Calculated properties

Formula  Symmetry  System  Functional  Surface formation energy [J m⁻²]
(131) Ti3C2O surface  C2/m  Ti3C2O-terminated, with Ti3C2O beneath  r²SCAN  1.68
TaMoO4  I41md  (100) surface, ending in O over TaMoO2  r2SCAN+U  0.33
(001) BiF3 surface  Pnma  terminated by F (out of 3 F), with 2 F (out of 3 F) and Bi beneath  r²SCAN  0.53
SmMg2H7  P41212  (001) surface, ending in half a plane of H over Mg, H, SmH3, H, Mg, 2 H, Mg, H, SmH3, H, Mg, 2 H, Mg, H, SmH3, H, Mg and 2 H  r²SCAN  0.59